Computed values

Formula	System	Method	Remark	Strongest-binding-site segregation energy, relative to the most stable site in bulk Mo (negative if bound) [eV]
Si at the Σ9 (114)[1-10] symmetric tilt boundary in body-centred cubic Mo	solute coverage 1.19 atoms/nm²	RPBE	the same calculation in r2SCAN missed its lab check	-1.18